RuAl6 in Cmcm, r2SCAN structure, axes b < a < c | GGA-PBEsol | (ρ₀λ)_a, constant mean free path 62.9 ×10⁻¹⁶ Ω m² | b-axis ρ₀λ figure of merit in the constant-mean-free-path approximation 16.7 ×10⁻¹⁶ Ω m² | c-axis ρ₀λ figure of merit in the constant-mean-free-path approximation 20.9 ×10⁻¹⁶ Ω m² | resistivity × mean free path (constant MFP, based on direction-averaged conductivity) 24.2 ×10⁻¹⁶ Ω m²
MgNiGe in Pnma, r2SCAN structure, axes b < a < c | r²SCAN | (ρ₀λ)_a, constant mean free path 21.4 ×10⁻¹⁶ Ω m² | b-axis ρ₀λ figure of merit in the constant-mean-free-path approximation 9.89 ×10⁻¹⁶ Ω m² | c-axis ρ₀λ figure of merit in the constant-mean-free-path approximation 15.1 ×10⁻¹⁶ Ω m² | resistivity × mean free path (constant MFP, based on direction-averaged conductivity) 14.0 ×10⁻¹⁶ Ω m²
LuPtIn in P-62m, r2SCAN structure | HSE | (ρ₀λ)_a, constant mean free path 22.3 ×10⁻¹⁶ Ω m² | c-axis ρ₀λ figure of merit in the constant-mean-free-path approximation 8.96 ×10⁻¹⁶ Ω m² | resistivity × mean free path (constant MFP, based on direction-averaged conductivity) 14.9 ×10⁻¹⁶ Ω m²
CaGa2 in P63/mmc, r2SCAN structure | GGA-PBEsol | (ρ₀λ)_a, constant mean free path 46.8 ×10⁻¹⁶ Ω m² | c-axis ρ₀λ figure of merit in the constant-mean-free-path approximation 102 ×10⁻¹⁶ Ω m² | resistivity × mean free path (constant MFP, based on direction-averaged conductivity) 57.1 ×10⁻¹⁶ Ω m²
Bi3Se4 in R-3m, r2SCAN structure | LAK (remark: without dispersion, so weakly bound layers or chains may lie too far apart) | (ρ₀λ)_a, constant mean free path 24.2 ×10⁻¹⁶ Ω m² | c-axis ρ₀λ figure of merit in the constant-mean-free-path approximation 100 ×10⁻¹⁶ Ω m² | resistivity × mean free path (constant MFP, based on direction-averaged conductivity) 32.4 ×10⁻¹⁶ Ω m²
Mo2BC in Cmcm, r2SCAN structure, axes c < a < b | GGA-PBEsol (remark: the lattice has imaginary phonons at 295 K in one or more functionals) | (ρ₀λ)_a, constant mean free path 8.73 ×10⁻¹⁶ Ω m² | b-axis ρ₀λ figure of merit in the constant-mean-free-path approximation 23.5 ×10⁻¹⁶ Ω m² | c-axis ρ₀λ figure of merit in the constant-mean-free-path approximation 9.06 ×10⁻¹⁶ Ω m² | resistivity × mean free path (constant MFP, based on direction-averaged conductivity) 11.2 ×10⁻¹⁶ Ω m²
YNi2Si2 in I4/mmm | GGA-PBEsol (remark: not checked against measurements) | (ρ₀λ)_a, constant mean free path 11.5 ×10⁻¹⁶ Ω m² | c-axis ρ₀λ figure of merit in the constant-mean-free-path approximation 7.94 ×10⁻¹⁶ Ω m² | directionally averaged resistivity–mean free path product, constant-λ approximation 10.0 ×10⁻¹⁶ Ω m²
KCu4S3 in P4/mmm, r2SCAN structure | GGA-PBEsol | (ρ₀λ)_a, constant mean free path 21.5 ×10⁻¹⁶ Ω m² | c-axis ρ₀λ figure of merit in the constant-mean-free-path approximation 115 ×10⁻¹⁶ Ω m² | resistivity × mean free path (constant MFP, based on direction-averaged conductivity) 29.5 ×10⁻¹⁶ Ω m²